Compound & Symmetry & Method & Transverse elastic wave velocity in the polycrystal [km/s] & Debye temperature (elastic) [K] \\
\hline
orthorhombic Rh-Pt-Cu-Al compound RhPtCuAl & Pmmm, orthorhombic & DFT-PBEsol & 2.504 & 354.5 \\
orthorhombic Sc-Y-Pt-Ga compound ScYPtGa & Amm2, orthorhombic & hybrid DFT (HSE06) & 2.091 & 252.4 \\
orthorhombic barium cadmium fluoride (BaCdF4) & Cmc21, orthorhombic & DFT-PBEsol & 1.824 & 237.1 \\
orthorhombic Sc-Ag-Al-Ga compound Sc4Ag4Al3Ga & Imm2, orthorhombic & DFT-PBEsol & 2.974 & 374.5 \\
monoclinic Y2Si2S7 & C2/m, monoclinic & DFT-PBEsol & 2.734 & 316.9 \\
monoclinic hafnium zirconium titanium nitride (HfZr2Ti3N6) & C2/m, monoclinic & PET-OMat-S (machine-learned potential) & 4.314 & 645.3 \\
BeCuAgGeSe4 & I-4 & PET-OMat-S (machine-learned potential) & 2.129 & 252.1 \\
tetragonal TaNbCo2SiGe & I-4, tetragonal & PET-OMat-S (machine-learned potential) & 3.255 & 436.1 \\
monoclinic La-Zn-Al-Ga compound La2Zn2AlGa & Cm, monoclinic & PET-MAD-S 1.6 (machine-learned potential) & 2.219 & 258.1 \\
monoclinic Al2S2Se & Cc, monoclinic & HISS+SOC & 2.902 & 334.9 \\
YTi2AlC & P4/mmm & DFT-PBEsol & 4.448 & 571.7 \\
tetragonal Ga5NP4 & I-4, tetragonal & DFT-PBEsol & 3.618 & 456.4 \\